[PET-OMAD-S (machine-learned potential)] RuNbTa2 in P4/mmm, tetragonal, -2.25% biaxial strain parallel to (100), zero out-of-plane strain: strain energy = 25.62 meV per atom, avg. in-plane stress (+ = tension) = -11.82 GPa
[SevenNet-l3i5+D3(BJ) (machine-learned potential)] TiP2O6F2 in P-3m1, trigonal, (0001) in-plane biaxial strain of -1.5% (remark: without LO-TO splitting): highest-frequency Γ mode without LO–TO splitting = 1148 1/cm